DFT results

F-modified hydroxylated m-HfO2(-111) (2.3 terminal + 2.3 bridging OH/nm², 3.1 OH/nm² replaced by F), recoil ejection of F from the surface, F recoil perpendicular to and away from the surface, site 1.11 Å below the outermost atom, 2 F–Hf surface bonds, cell area 1.31 nm², 0 K by r²SCAN molecular dynamics (remark: not checked against measurements; the fragment may still share charge with the slab where its flight was stopped) → threshold recoil energy Eth 8.27 eV, threshold recoil energy divided by the unrelaxed removal energy 1.11